Calculated properties

Q: What does GGA-PBEsol give for the (100) surface of UFe2Si2 (I4/mmm) (3.9 Å film)?
A: The surface energy σ is 1.9 J m⁻².

Q: What does HSE12s give for a (11-20)-oriented Rh2Sn3 surface (P63/mmc) (6.3 Å thick) (remark: doubtful: it includes the strain energy of another functional's geometry)?
A: The surface energy σ is 1.2 J m⁻².

Task: estimate the r²SCAN result for the (100) surface of Ta2AlO6 (P42/mnm) (9.3 Å film).
Answer: surface energy σ 1.1 J m⁻²

Task: estimate the GGA-PBEsol result for a (10-10)-oriented Al3NiTa2 surface (P63/mmc) (13.2 Å thick).
Answer: surface energy σ 2.4 J m⁻²